DFT results

Task: estimate the r²SCAN result for a (0 0 1)-oriented surface of Ag$_{3}$MgF$_{6}$ (silver magnesium fluoride) (space group #14) (Ag-terminated, with F beneath, from the bulk band edges).
Answer: valence band maximum below the vacuum level 6.3 eV

Task: estimate the HSE result for the (210) surface of Ca6HfO8 (space group Fm-3m) (ending in O over Ca2HfO2, from the bulk band edges).
Answer: valence band maximum below the vacuum level 6.0 eV

Task: estimate the r2SCAN+rVV10 result for the ZnIn$_{4}$P$_{4}$S(11$\bar{2}$0) surface (space group #160) (ZnIn$_{4}$P$_{4}$S-terminated, with ZnIn$_{4}$P$_{4}$S beneath, from the bulk band edges).
Answer: valence band maximum below the vacuum level 5.3 eV

Task: estimate the r2SCAN+rVV10 result for a (0 1 0)-oriented surface of Rb$_{2}$MnTe$_{2}$ (rubidium manganese telluride) (space group #72) (Rb-terminated, with Te beneath, from the bulk band edges).
Answer: valence band maximum below the vacuum level 3.7 eV

Q: What does HSE give for the (110) surface of LaY2TaO7 (space group Cmcm) (ending in half a plane of O over 2 O and Y, from the bulk band edges)?
A: The valence band maximum below the vacuum level is 7.1 eV.

Q: What does r2SCAN+rVV10 give for the (110) surface of BaZnGeSe4 (space group Ama2) (ending in 2 Se over BaZnGe, from the bulk band edges)?
A: The valence band maximum below the vacuum level is 6.1 eV.

Q: What does HSE give for a (0 0 1)-oriented surface of Ba$_{5}$Sb$_{4}$ (barium antimonide) (space group #64) (terminated by 2 Ba, with Sb beneath, from the bulk band edges)?
A: The valence band maximum below the vacuum level is 2.4 eV.

Task: estimate the r2SCAN+U result for the Co$_{3}$AsO$_{8}$(2 0 $\bar{1}$) surface (space group #12) (terminated by a half-occupied layer of Co, with 4 O beneath, from the bulk band edges).
Answer: valence band maximum below the vacuum level 5.8 eV